## Ta2Ru5SiB2 (space group P4/mbm)
DFT (r2SCAN) results
magnetic moment: 0.0 μ_B/atom

## ZnInAlS4 (space group I-4)
hybrid DFT (HSE06) results
magnetic moment: 0.0 μ_B/atom

## beta-Si3N4 (space group P63/m)
DFT (r2SCAN) results
magnetic moment: 0.0 μ_B/atom

## PdAu3 (space group I4/mmm)
r²SCAN+rVV10 results
magnetic moment: 0.0 μ_B/atom

## Ca2CuBe2P3 (space group P6_3/mmc)
r²SCANh results
magnetic moment: 0.0 μ_B/atom

## Zr3N4 (space group Cmcm)
DFT (r2SCAN) results
magnetic moment: 0.0 μ_B/atom

## Ag2In2SeS3 (space group C2)
DFT (r2SCAN) results
magnetic moment: 0.0 μ_B/atom

## Sc4Mg3Al (space group P4/mmm)
DFT (r2SCAN) results
remark: the magnetic order is undecided
magnetic moment: 0.1 μ_B/atom